Simulation summary

LiCaMgFeO4 [P2_1/m, monoclinic] was studied in a symmetry test for piezoelectricity, where its (e31,f²/ε)_max equals 0.0 GPa, its piezoelectric d coefficient for hydrostatic loading equals 0.0 pC/N, its maximum shear piezoelectric coefficient equals 0.0 pC/N and its maximum thickness-shear electromechanical coupling coefficient k² equals 0.0 %.

NiPt3O4 [Cmmm, orthorhombic] was studied in r²SCAN+U, where its mean atomic volume equals 12 Å³ per atom.

Ga4SnO7 [Pmn2_1, orthorhombic] was studied in MPB, on r²SCAN with the gap of HSE06, where its shortest wavelength with anomalous dispersion in a waveguide equals 811 nm.

CdBr [P63/mmc] (temperature: 600, bands: hse06, carriers: holes, doping: 19) was studied in strained cells' stresses (r²SCAN+rVV10), where its AMSET input longitudinal modulus equals 30 GPa.

Ti4O6NF [Cm, monoclinic] was studied in Meep, on r²SCAN+U with the gap of HSE06, where its 248 nm extinction ratio as a wire-grid polarizer equals 38.4 dB and its transmission of the wire grid at 248 nm equals 36 %.

The (105) surface of SrPt2As2 [I4/mmm] was studied in DFT (r2SCAN) (remark: perhaps lowered by a distortion), where its E_surf equals 0.4 J m-2.

V2O5 (vanadia) [P2_1/m, monoclinic] was studied in r²SCAN+U+rVV10, where its modulus of rigidity (G) equals 29 GPa and its modulus of elasticity equals 75 GPa.

Heusler Co2FeSn [Fm-3m, cubic] was studied in OFR2, where its formation energy equals 0.0 eV atom⁻¹.

BeGa2GeN4 [I-4, tetragonal] was studied in hybrid DFT (HSE06), where its calculated VBM–CBM gap equals 3.9 eV.

Fe2VO5 [C2/c, monoclinic] was studied in HSE06, on the structure from r²SCAN+U, of the electrons alone, at long wavelengths, where its refractive index equals 2.506 and its birefringence Δn equals 0.125.

LaAsSe [Pnma, orthorhombic] was studied in r²SCAN+rVV10, where its formation energy equals -1.8 eV atom⁻¹.

ZnBe5O6 [P31m, trigonal] was studied in DFT (r2SCAN), where its bulk modulus K equals 209 GPa.

Within DFT (r2SCAN), CaCu4P2 [R-3m, rhombohedral] is found to have a formation energy of -0.5 eV atom⁻¹.

Within r²SCAN+DMFT at 600 K with no U on the anions and a fixed double counting, paramagnetic, from the conductivity under 0.5 eV, CuC5O2N2H3Br [Pmc2_1, orthorhombic] (double counting: fixed, kelvin: 600, wavelength: 633) is found to have a plasma energy from the DMFT conductivity integrated up to 0.5 eV of 1.63 eV.

MnSiN2 (manganese silicon nitride) [Pna2_1, orthorhombic] was studied in HSE06, on the structure from r²SCAN, of the electrons alone, at long wavelengths, where its birefringence Δn equals 0.023 and its refractive index equals 2.261.

Within r²SCANh, Ti9SiO20 [Cmmm] is found to have a calculated VBM–CBM gap of 3.0 eV.

Within r²SCAN+rVV10, Li2BiSbSe4 [P2_1/m, monoclinic] is found to have a net spin moment of 0.0 Bohr magnetons per atom.

The (100) surface of Pb3O4 (lead tetroxide) [P4_2/mbc, tetragonal] was studied in DFT (r2SCAN), where its E_surf equals 0.3 J m-2.

Na4MgAlAs3 [P2_1/c, monoclinic] was studied in hybrid DFT (HSE06), where its calculated smallest direct band-gap energy Eg,dir equals 1.81 eV.

Within G₀W₀@r²SCAN (with r²SCAN's spin-orbit coupling added), ordered ZnSe0.5S0.5 [R3m, rhombohedral] is found to have a calculated Eg^dir (G0W0+SOC) of 2.89 eV and a smallest vertical gap minus band gap by single-shot GW including spin-orbit effects of 0.00 eV.

Within DFT (r2SCAN), Sc2PSe [P4/mmm, tetragonal] is found to have a spin polarization of the current (negative for minority spin) of 0.00 %, a ħω_p (minimum over directions) of 4.79 eV, a maximum plasma frequency over all directions of 4.96 eV, a ρλ of 14.9 10⁻¹⁶ Ω m², a resistivity times electron mean free path along the axis where the product is smallest of 14.8 10⁻¹⁶ Ω m² and a highest ρλ among the transport axes of 15.0 10⁻¹⁶ Ω m².

Hf3C2O [C2/m, monoclinic] was studied in DFT (r2SCAN), where its formation energy equals -1.7 eV atom⁻¹.

Within DFT (r2SCAN), CoSe [F-43m] is found to have a calculated VBM–CBM gap of 0.9 eV.

a (10-10)-oriented Ca3Pb2Si3O11 surface [P3, trigonal] was studied in DFT (r2SCAN), where its E_surf equals 0.8 J m-2.